Simulation summary

Within r2SCAN+U, Ba3LaFe2O9 [P-3m1] is found to have an electrons per atom (filled shells, Ba 5p) of 5.9, a band centre from the Fermi level (filled shells, Ba 5p) of -10.85 eV, an electrons per atom (filled shells, La 5d) of 1.4, a band centre from the Fermi level (filled shells, La 5d) of -3.08 eV, an electrons per atom (filled shells, La 4f) of 0.3 and a band centre from the Fermi level (filled shells, La 4f) of -2.04 eV.
Within DFT (r2SCAN), Zn4B6O12S [I-43m] is found to have an electrons per atom (filled shells, Zn 3d) of 9.9, a band centre from the valence band top (filled shells, Zn 3d) of -4.13 eV, an electrons per atom (filled shells, B 2p) of 1.1, a band centre from the valence band top (filled shells, B 2p) of -5.76 eV, an electrons per atom (filled shells, O 2p) of 5.0 and a band centre from the valence band top (filled shells, O 2p) of -3.26 eV.
Within DFT (r2SCAN), Na2RhF6 [P4_2/mnm] is found to have an electrons per atom (filled shells, Rh 4d) of 6.6, a band centre from the valence band top (filled shells, Rh 4d) of -3.27 eV, an electrons per atom (filled shells, F 2p) of 5.6 and a band centre from the valence band top (filled shells, F 2p) of -3.58 eV.
CsNa2Cl3·2H2O [C2/c] was studied in DFT (r2SCAN), where its electrons per atom (filled shells, Cs 5p) equals 6.0, its band centre from the valence band top (filled shells, Cs 5p) equals -5.92 eV, its electrons per atom (filled shells, O 2p) equals 5.0, its band centre from the valence band top (filled shells, O 2p) equals -3.77 eV, its electrons per atom (filled shells, H 1s) equals 0.4 and its band centre from the valence band top (filled shells, H 1s) equals -6.50 eV.
Within DFT (r2SCAN), Ru2TiAl [P4/mmm] is found to have an electrons per atom (filled shells, Ru 4d) of 7.5, a band centre from the Fermi level (filled shells, Ru 4d) of -2.29 eV, an electrons per atom (filled shells, Ti 3d) of 2.7, a band centre from the Fermi level (filled shells, Ti 3d) of -2.40 eV, an electrons per atom (filled shells, Al 3p) of 2.2 and a band centre from the Fermi level (filled shells, Al 3p) of -3.21 eV.
Within DFT (r2SCAN), AcAsO4 [P2_1/c] is found to have an electrons per atom (filled shells, As 4p) of 1.2, a band centre from the valence band top (filled shells, As 4p) of -4.11 eV, an electrons per atom (filled shells, O 2p) of 4.9 and a band centre from the valence band top (filled shells, O 2p) of -1.83 eV.
Within DFT (r2SCAN), Sc2Ni4Al3 [Cmce] is found to have an electrons per atom (filled shells, Sc 3d) of 1.8, a band centre from the Fermi level (filled shells, Sc 3d) of -2.18 eV, an electrons per atom (filled shells, Ni 3d) of 8.9, a band centre from the Fermi level (filled shells, Ni 3d) of -2.16 eV, an electrons per atom (filled shells, Al 3p) of 2.5 and a band centre from the Fermi level (filled shells, Al 3p) of -3.33 eV.
La6Co3Te [P2_1/m] was studied in DFT (r2SCAN), where its electrons per atom (filled shells, Te 5s) equals 1.7, its band centre from the Fermi level (filled shells, Te 5s) equals -11.78 eV, its electrons per atom (filled shells, Te 5p) equals 4.5 and its band centre from the Fermi level (filled shells, Te 5p) equals -3.54 eV.
Within r2SCAN+U, V2O3(OH)3 [P-1] is found to have an electrons per atom (filled shells, V 3d) of 2.9, a band centre from the valence band top (filled shells, V 3d) of -4.56 eV, an electrons per atom (filled shells, O 2p) of 4.8, a band centre from the valence band top (filled shells, O 2p) of -4.31 eV, an electrons per atom (filled shells, H 1s) of 0.3 and a band centre from the valence band top (filled shells, H 1s) of -7.64 eV.
Within DFT (r2SCAN), BaGd2Si3O10 [P2_1/m] is found to have an electrons per atom (filled shells, Ba 5p) of 5.9, a band centre from the valence band top (filled shells, Ba 5p) of -10.40 eV, an electrons per atom (filled shells, Gd 5d) of 1.1, a band centre from the valence band top (filled shells, Gd 5d) of -2.77 eV, an electrons per atom (filled shells, Gd 4f) of 7.1 and a band centre from the valence band top (filled shells, Gd 4f) of -1.96 eV.
Ba2Zn3Ga5 [Ibam] was studied in DFT (r2SCAN), where its electrons per atom (filled shells, Ba 5p) equals 5.9, its band centre from the Fermi level (filled shells, Ba 5p) equals -13.31 eV, its electrons per atom (filled shells, Zn 3d) equals 10, its band centre from the Fermi level (filled shells, Zn 3d) equals -7.34 eV, its electrons per atom (filled shells, Ga 4s) equals 1.4 and its band centre from the Fermi level (filled shells, Ga 4s) equals -5.98 eV.
C24H10Br2F8N4 [P-1] was studied in r2SCAN+rVV10, where its electrons per atom (filled shells, Br 4p) equals 4.9, its band centre from the valence band top (filled shells, Br 4p) equals -2.47 eV, its electrons per atom (filled shells, F 2p) equals 5.2 and its band centre from the valence band top (filled shells, F 2p) equals -6.38 eV.